{"formula": "glassy Na2Si2O5", "case": "reaction Si-O + HF → Si-F + H-O of one molecule with one Si-O bond, at one 1.67 Å bond picked as typical, with the attacked Si bonded to 4 O, and the leaving O to 2 Si at an angle of 128° to the bond", "xc": "r2SCAN on r2SCAN+rVV10 geometries", "remark": "barely checked against measurements; a learned potential made the glass; other bonds change too; probably about 0.2 eV too low, to judge by coupled cluster on molecules; the search is unsure in glasses with a metal; the highest of 2 saddles", "transition-state energy (relative to the free gas and the empty glass) [eV]": 0.73}
{"formula": "indium zinc oxide (amorphous, 1 In per 2 Zn)", "case": "O atom (neighbours In at 2.06 Å (which has 3 O), In at 2.19 Å (6 O), In at 2.20 Å (6 O); 1.71 Å from the defect) at an O vacancy with two H 4.1 and 4.2 Å away (charge 0; as two H on metals; the missing O was bonded to 4 In; the metals nearest to the vacant site are In at 2.3 Å, In at 2.6 Å, In at 2.6 Å, In at 2.8 Å and Zn at 3.0 Å)", "xc": "r2SCAN ΔSCF", "remark": "not checked against measurements; a learned potential made the glass", "core-level O 1s binding-energy shift (relative to its element's mean in the defect-free film) [eV]": -0.50}
{"formula": "decomposition of adsorbed Ru(CH2CHCH2)2 to adsorbed Ru(CH2CHCH2) and adsorbed CH2CHCH2 on the Ru(0001) surface", "xc": "harmonic transition-state theory on r2SCAN+rVV10//rev-vdW-DF2", "remark": "the same calculation in rev-vdW-DF2 missed its lab check on barriers; close to its periodic image, so may depend on the cell's size", "log10 of the forward rate constant in s⁻¹ (200 °C)": 7.5, "log10 of the forward rate constant in s⁻¹ (300 °C)": 8.5, "log10 of the forward rate constant in s⁻¹ (400 °C)": 9.2, "log10 of the backward rate constant in s⁻¹ (300 °C, per site at unit coverages)": 7.0}
{"formula": "InP(110) surface carrying 2.7 adsorbed iodine atoms per nm², with no adsorbates beforehand", "case": "1.47 nm² cell", "xc": "r2SCAN+rVV10", "remark": "a rebuilt layer, which a real surface needn't reach; this method missed its lab check on level shifts", "shift of the vacuum level from the unmodified surface (against the potential deep in the slab) [eV]": 0.70}
{"formula": "indium gallium oxide (amorphous, 2 In per 1 Ga)", "case": "In atom (bonded to 4 O and 1 H; to 6 O without the defect; 1.95 Å from the defect) at an O vacancy holding two H (charge 0; as two H on metals; the missing O was bonded to 2 In and 1 Ga; nearest metals Ga at 1.9 Å, In at 2.0 Å, In at 2.1 Å, In at 3.4 Å and In at 3.8 Å)", "xc": "r²SCAN", "remark": "not checked against measurements; a learned potential made the glass; the structure isn't a minimum in HSE06; includes a lasting rearrangement of the glass; with the core hole its sign may differ", "initial-state In 1s binding-energy shift (relative to its element's mean in the defect-free film) [eV]": 0.34, "initial-state In 1s binding-energy shift (relative to the same atom without the defect) [eV]": 0.27}
{"formula": "niobium mononitride (NbN)", "sg": "P-6m2, #187", "case": "point defect O_i, under 1 bar each of H2O and H2, if no compound forms", "xc": "r²SCAN", "remark": "not checked against measurements", "log10 of the solubility in O atoms per host atom (100 °C)": -36.4, "log10 of the solubility in O atoms per host atom (400 °C)": -21.4, "log10 of the solubility in O atoms per host atom (800 °C)": -14.3}
{"formula": "near-interfacial germanium vacancy in a SiO2/Si0.5Ge0.5 heterostructure ((001) orientation, Si0.5Ge0.5 strained to match Si)", "case": "9.0 Å into the Si0.5Ge0.5 from interface 2, at a site bonded to 2 Ge + 2 Si", "xc": "HSE", "remark": "one site in one model; the defect moves or rebonds away from this site", "net spin moment (charge state -3) [μB]": 1, "shortest distance across the vacancy, Si-Ge (charge state -3) [Å]": 2.46, "largest Hirshfeld spin of one atom, on Si (charge state -3) [μB]": 0.22}
{"formula": "dimerized Si(100) (2×1) with a monolayer of F, one on each dimer atom", "case": "C atom (in C5H2F6O2; bonded to O and 2 C, and to Si of the surface) of reacted hexafluoroacetylacetone (enol) (inserted into a surface Si-Si bond), coverage 0.85 per nm²", "xc": "HSE06 ΔSCF on r2SCAN+rVV10 geometries", "remark": "its lab check passed, but had no case like this; other products may be lower", "core-level C 1s binding energy (from the vacuum level of the adsorbate-free surface, calibrated to one measured line) [eV]": 292.99}
{"formula": "α-cristobalite SiO2(101) with a single-silanol surface concentration of 4.9 × 10¹⁴ cm⁻²", "case": "reaction Si-O-H* + SiH(NMe2)3 → Si-O-SiH(NMe2)2* + HNMe2 (next cycle's ligand exchange; following O-H* + SiCl4 → O-SiCl3* + HCl and then O-SiCl3* + H2O → O-SiCl2(OH)* + HCl and then O-SiCl2(OH)* + H2O → O-SiCl(OH)2* + HCl and then O-SiCl(OH)2* + H2O → O-Si(OH)3* + HCl; the grafted Si is bonded to one O of the surface), 1.63 nm² cell", "xc": "RPBE//r2SCAN+rVV10", "remark": "not checked against measurements", "adsorption energy before reaction (negative if bound) [eV]": 0.34, "reaction energy (from the separated reactants to the separated products) [eV]": -0.51, "reaction energy (from the separated reactants to the separated products, at the best site found) [eV]": -0.67, "reaction energy (from the separated reactants to the adsorbed products, before desorption) [eV]": -0.38, "desorption energy of the gaseous product [eV]": -0.13}
{"formula": "one Pt-for-Al substitution 5.7 Å deep in NiAl(100) with Al termination", "xc": "BEEF-vdW on rescaled rev-vdW-DF2 geometries", "remark": "the same calculation in rev-vdW-DF2 missed its lab check on pure metals; the clean slab may be magnetic", "substitution energy (Pt taken from solid Pt, Al returned to solid Al) [eV]": 0.74}
{"formula": "hydroxylated monoclinic ZrO2 (-111) with terminal OH, bridging OH and H2O densities of 2.3, 2.3 and 2.3 nm⁻² respectively", "case": "reaction O-H* + InMe3 → O-InMe2* + CH4 (first ligand exchange), 1.33 nm² cell", "xc": "transition-state theory on r2SCAN+rVV10", "remark": "this method missed its lab check on barriers", "log10 of the rate of crossing the barrier in s⁻¹ (from the gas at 1 Torr, per free site, 300 °C)": 4.4, "log10 of the rate of crossing the barrier in s⁻¹ (from the gas at 1 Torr, per free site, 400 °C)": 3.7}
{"formula": "bixbyite indium sesquioxide", "case": "point defect Zn_In, on the In site with 6 O neighbours at a mean 2.19 Å, net spin 2 μB at charge +1 and 1 μB at charge 0", "xc": "r²SCAN", "remark": "the same atoms are lower as another defect; from an extrapolated curve; such values missed their lab check", "relaxation energy (charge +1, from the geometry of charge 0) [eV]": 0.31, "Huang Rhys factor (charge +1, from the geometry of charge 0)": 6.3}
{"formula": "Si0.5Ge0.5(100)-(2×1), with one H on each dimer atom", "case": "etch step (*Ge)2(*SiH)Ge• + CH3F(g) → (*Ge)2(*SiH)GeF + CH3(g) (the dangling bond taking F from CH3F), 1.22 nm² cell", "xc": "RPBE//r2SCAN+rVV10", "remark": "r2SCAN+rVV10 missed its lab check on barriers; one random arrangement of the alloy; semilocal DFT tends to lower or remove radicals' barriers", "activation barrier (from the adsorbed state) [eV]": 0.80, "transition-state energy (relative to the separated reactants) [eV]": 0.96, "reverse barrier (from the adsorbed products) [eV]": 0.53, "overall barrier (largest rise from any state to a later one, desorption included) [eV]": 0.96}
{"formula": "indium zinc oxide (amorphous, 5 In per 1 Zn)", "case": "O atom (bonded to 4 In; 3.00 Å from the defect) at interstitial H (charge -1; as a hydroxyl; nearest metals Zn at 2.5 Å, Zn at 2.7 Å, In at 2.8 Å, In at 2.8 Å and In at 2.9 Å)", "xc": "r²SCAN", "remark": "not checked against measurements; a learned potential made the glass; it may ionize in a larger cell; metals trap two of the electrons, and in HSE06 such forms are almost never as stable as charge +1; without the cell's charged background, about 0.2 eV higher per unit of positive charge; with the core hole its sign may differ", "initial-state O 1s binding-energy shift (relative to its element's mean in the defect-free film) [eV]": 0.20, "initial-state O 1s binding-energy shift (relative to the same atom without the defect) [eV]": -0.02}
{"formula": "lithium metatantalate (LiTaO3)", "sg": "R3c, #161", "case": "LiNbO3-type structure", "xc": "r²SCAN", "Bader charge of O (on the site beside 2 Ta and 2 Li) [e]": -1.29}
{"formula": "dissociation of adsorbed HCOOH to adsorbed HCOO and H on Rh(111) with 1.9 preadsorbed acetylacetonate ligands per nm²", "case": "1.57 nm² cell, acac: acetylacetonate", "xc": "rev-vdW-DF2", "remark": "not checked against measurements", "reaction energy (each species adsorbed separately) [eV]": -0.55}
{"formula": "amorphous HfO2 with 6.7 OH per nm²", "case": "O atom (bonded to H and C, and to Hf of the surface) of intact adsorbed tBuOH, coverage 0.84 per nm²", "xc": "HSE06 ΔSCF on r2SCAN+rVV10 geometries", "remark": "not checked against measurements; one small patch, and a learned potential made the glass", "core-level O 1s binding-energy shift (relative to O bonded to H and C in gaseous tBuOH) [eV]": -0.28}
{"formula": "SiH3SiH2SiH2 on Si-terminated tetragonal MoSi2(112) with 4.0 N(CH3)2 nm⁻² preadsorbed", "case": "1.24 nm² cell", "xc": "optB88-vdW//rev-vdW-DF2", "remark": "the same calculation in rev-vdW-DF2 missed its lab check on clean surfaces", "formation energy (against SiH4(g) and H2(g)) [eV]": -0.48, "change in adsorption energy from the clean surface (positive if weaker) [eV]": 0.58}
{"formula": "cubic boron monoarsenide", "sg": "F-43m, #216", "case": "point defect C_As, charge -1, Td symmetry, local vibrational mode: the 4th highest of 4, 3-fold degenerate, in a phonon gap", "xc": "r²SCAN", "remark": "its lab check passed, but had no case like this", "isotope shift of the harmonic wavenumber (¹³C in place of ¹²C at the defect's C) [cm-1]": -5.6}
{"formula": "BHOC(CF3)(CHC(CF3)(O))/Ir(100)", "xc": "RPBE//rev-vdW-DF2", "remark": "the same calculation in rev-vdW-DF2 missed its lab check", "formation energy (against BH3(g), H2O(g), CH4(g), HF(g) and H2(g)) [eV]": 9.46}
{"formula": "hafnium zirconate (HfZrO4)", "sg": "Pc, #7", "case": "point defect Cr_Hf, net spin 3 μB at charge -1 and 4 μB at charge -2", "xc": "r²SCAN", "remark": "this method missed its lab check", "transition level above valence band (-1/-2) [eV]": 3.75, "transition level below conduction band (-1/-2) [eV]": 0.71}
{"formula": "decomposition of adsorbed Mo(C6H6)(CO)3 to adsorbed Mo(C6H6)(CO)2 and CO over the molybdenum (110) surface with 9.1 preadsorbed CO per square nanometer", "case": "1.75 nm² cell", "xc": "harmonic transition-state theory on r2SCAN+rVV10//rev-vdW-DF2", "remark": "the same calculation in rev-vdW-DF2 missed its lab check on clean surfaces' barriers; the barrier may be too high, as the path starts above the reactants' lowest state; any barrier to entering the layer is left out; may be too fast, as any rise to the separated fragments isn't counted", "log10 of the reaction probability per collision from the gas (300 °C, if the layer doesn't block it)": 0.0}
{"formula": "Br transfer to the surface (WBr5* → WBr4* + Br*) on the Si-terminated (112) slab of tetragonal WSi2 with a preadsorbed Cl layer of 6.4 atoms nm⁻²", "case": "1.24 nm² cell", "xc": "harmonic transition-state theory on rev-vdW-DF2", "remark": "this method missed its lab check on clean surfaces' barriers; the surface itself rearranges; the layer rearranges into a higher form than its reference, and a lower one may exist; the layer has a lower arrangement that the search missed; may include a further rebuilding of the surface; may be too fast, as any rise to the separated fragments isn't counted", "log10 of the forward rate constant in s⁻¹ (200 °C)": 10.4, "log10 of the forward rate constant in s⁻¹ (300 °C)": 10.8, "log10 of the forward rate constant in s⁻¹ (400 °C)": 11.0}
{"formula": "a-InGaZnO (In:Ga:Zn = 5:1:6)", "case": "O atom (bonded to 5 In; to 3 In without the defect; 2.55 Å from the defect) at an O vacancy with one H 2.4 Å away (charge -1; as H on metal; the missing O was bonded to 1 In and 2 Zn; the metals nearest to the vacant site are Zn at 1.5 Å, Zn at 1.6 Å, In at 2.4 Å, Zn at 2.8 Å and Zn at 2.9 Å)", "xc": "r²SCAN", "remark": "not checked against measurements; a learned potential made the glass; it may ionize in a larger cell; metals trap two of the electrons, and in HSE06 such forms are almost never as stable as charge +1; without the cell's charged background, about 0.2 eV higher per unit of positive charge; with the core hole its sign may differ", "initial-state O 1s binding-energy shift (relative to its element's mean in the defect-free film) [eV]": -0.23, "initial-state O 1s binding-energy shift (relative to the same atom without the defect) [eV]": 0.12}
{"formula": "gaseous Ti(MeCp)I3", "case": "name: triiodo(methylcyclopentadienyl)titanium", "xc": "G0W0@ωB97X-D3(BJ)//ωB97X-D3(BJ)", "remark": "not checked against measurements", "binding energy of occupied level 19 (counted from the highest, with levels of like energy grouped) [eV]": 20.4, "binding energy of occupied level 20 (counted from the highest, with levels of like energy grouped) [eV]": 22.2, "binding energy of occupied level 21 (counted from the highest, with levels of like energy grouped) [eV]": 23.5, "binding energy of occupied level 22 (counted from the highest, with levels of like energy grouped) [eV]": 24.7, "binding energy of occupied level 23 (counted from the highest, with levels of like energy grouped) [eV]": 28.1}
{"formula": "amorphous Al2O3 bearing F, in a rearranged configuration", "case": "one impact of a neutral 35 eV Ar atom, incident along the normal, aimed at a point 0.1 Å from the highest atom, which is F, on a line that passes 0.07 Å from F 1.3 Å above the top and 0.98 Å from Al at the top, slab at 0 K, depths below the host's highest atom, negative above it", "xc": "r2SCAN molecular dynamics", "remark": "one trajectory, not a mean; a learned potential made the glass", "depth of the projectile (at 1 fs) [Å]": -4.54, "depth of the projectile (at 6 fs) [Å]": -3.89, "depth of the projectile (at 11 fs) [Å]": -3.25, "depth of the projectile (at 17.2 fs) [Å]": -2.55, "depth of the projectile (at 18.3 fs) [Å]": -2.45, "depth of the projectile (at 30.9 fs) [Å]": -1.90}
{"formula": "the aqueous cleavage of the Ge-Ge bond of Ge(OH)3-GeH3 (a cluster model of germanium) by HF2⁻ with NH4⁺", "case": "3 further explicit waters, etchant at 1 mol/L, its parts already together, an alternative to the lowest path found, direct path with no adduct", "xc": "ωB97M-V/C-PCM//B3LYP-D4", "remark": "this method missed its lab check; ωB97M-V's barriers for Ge and SiGe are far above those from measured etch rates", "Gibbs energy barrier at 25 °C (largest rise from the reactants or any minimum reached first) [kJ/mol]": 147.1}
{"formula": "amorphous HfO2 between Ti3AlC(001) electrodes", "case": "O atom (bonded to 1 Ti at 1.95 Å and 3 Hf at 2.03 to 2.70 Å; 2.8 Å from the defect's centre; 1.9 Å into the amorphous HfO2 from the electrode's outer plane) at interstitial N (0.3 Å outside the electrode's outer plane) in a stack", "xc": "r2SCAN ΔSCF", "remark": "atoms' shifts narrowly missed their lab check; one small model of the interface; the stack's own moments are left out; the shift's zero is unsure by a few tenths of an eV", "core-level O 1s binding-energy shift (relative to the mean line 3 to 5.5 Å from the metal in the amorphous HfO2 without the defect) [eV]": -0.23}
{"formula": "GaN(10-10) surface with each top-layer Ga capped by one NH2 and each top-layer N by one H", "case": "band of the Ga-N stretch of NH bonded to Ga and Si (mixed with the Si-N stretch of NH bonded to Ga and Si; one mode per cell) at the reacting site after the step N-H* + SiMe3(NMe2) → N-SiMe3* + HNMe2, 1.0 nm² cell", "xc": "GGA-PBEsol", "remark": "not checked against measurements; another conformer than in r2SCAN+rVV10; the product may have lower forms; rough, from few k-points", "infrared intensity (per cell, summed over both in-plane directions) [km/mol]": 110}
{"formula": "GaAs(110), with one OH on each top Ga and one H on each top As", "case": "reaction O-H* + ZnEt2 → O-ZnEt* + C2H6 (first ligand exchange), 1.35 nm² cell", "xc": "ωB97M-V//r2SCAN+rVV10", "remark": "not checked against measurements", "adsorption energy before reaction (negative if bound) [eV]": -0.88, "reaction energy (from the separated reactants to the separated products) [eV]": -1.34, "reaction energy (from the separated reactants to the adsorbed products, before desorption) [eV]": -1.63, "desorption energy of the gaseous product [eV]": 0.29}
{"formula": "germanium (001) (clean, 2x1 reconstruction)", "case": "gain peak (mostly the Si-H stretch of SiH2 bonded to C and Ge) in the infrared difference spectrum (after less before, reacting groups only, field normal to the surface, 20 cm-1 line width) of the step SiH3CH3(g) → SiH2CH3* + H* (at the two atoms of one dimer (bare Ge and bare Ge)), 2.6 nm² cell", "xc": "r2SCAN+rVV10", "remark": "the product may have lower forms", "harmonic wavenumber [cm-1]": 2199}
{"formula": "(100) surface of TiN, initially bare, with 8.4 hydrogen atoms added per square nanometer", "case": "recoil ejection of TiH from the surface, kick along the outward normal to the group TiH as a whole, which has 4 Ti-N and 1 Ti-H bonds to the surface and whose Ti lies 2.78 Å below the highest atom, 0.71 nm² cell at 0 K", "xc": "r2SCAN molecular dynamics", "remark": "not checked against measurements; it passes close to another atom", "threshold recoil energy [eV]": 8.57, "ratio of the threshold recoil energy to the frozen-atom removal energy": 1.10}